compound & symmetry & functional & remark & formation energy [eV/atom] \\
\hline
ordered Zr$_{0.5}$Ti$_{0.5}$S$_2$ & P2$_1$/m & SevenNet-l3i5 (machine-learned potential) & - & -1.30 \\
SrMnO3 & C2221 & GGA-PBEsol & not the ground state & -2.39 \\
Fe2 K1 Sb2 & I4/mmm & SCAN & doubtful: it includes the strain energy of another functional's geometry & -0.12 \\
Cu1 Ge2 Na2 O6 & P2$_1$/c & GGA-PBE & - & -1.53 \\
ordered Ta$_{0.75}$Nb$_{0.25}$C & R-3m & PET-MAD-S 1.6 (machine-learned potential) & - & -0.73 \\
Ta2NbAsO10 & Amm2 & GGA-PBE & - & -2.29 \\
Mo2 N4 Nb1 Zr1 & P2/m & r²SCAN & - & -0.88 \\
Al2 La1 O6 Ti1 & I-42m & GGA-PBE & - & -2.94 \\